When the reaction Ru(CH3)(CO)* → Ru(CO)* + CH3* on Ru(0001) is calculated with rev-vdW-DF2, the Ru-C distance in the transition state (breaking bond) is 3.35 Å, the magnitude of the transition state's imaginary frequency (rigid slab) is 153 cm-1, the net Bader charge on the adsorbate in the transition state is -0.49 e and the zero-point correction to the forward barrier is -0.02 eV.